DFT results

We ran r2SCAN on trigonal LiMgIrH6 [No. 163] and found that its total magnetic moment per atom is 0.0 μB per atom.